DFT results

Mg2ZrO4 (Pbam, #55) | PBEsol | electron effective mass m* 1.09 mₑ
Li2SrTiO4 (I-42m, #121) | HSE06 | electron effective mass m* 2.44 mₑ
Ga2AsPSe6Te2 (P1, #1) | HLE17 (remark: doubtful) | electron effective mass m* 0.40 mₑ
Zn6GeO8 (Fm-3m) | PBEsol | electron effective mass m* 0.22 mₑ
Sn2GeSi7 (Imm2) | TASK | electron effective mass m* 0.29 mₑ
CsBrCl2 (R-3m, #166) | HISS | electron effective mass m* 0.87 mₑ
NaGaSeTe (I212121, #24) | r2SCAN | electron effective mass m* 0.23 mₑ
VIrSn (F-43m, #216) | HSE06 | electron effective mass m* 0.49 mₑ